{"formula": "InGaAl6P4As4", "sg": "Imm2", "xc": "MS-PBEl", "energy of formation [eV/atom]": -0.5}